Calculated properties

crystal	case	theory	remark	minimum Co–Co bond length [Å]	longest Co–Co bond [Å]	bond length between surface Co and adsorbate C [Å]
clean (0001) surface of cobalt	surface Co atom (bonded to 9 Co, and to C of the adsorbate; 0.1 Å above the adsorbate-free surface's top heavy atom) beside intact adsorbed W(CO)6, coverage 1.19 per nm²	r²SCAN+rVV10	at best metastable, as a reacted form is lower	2.44	2.51	1.84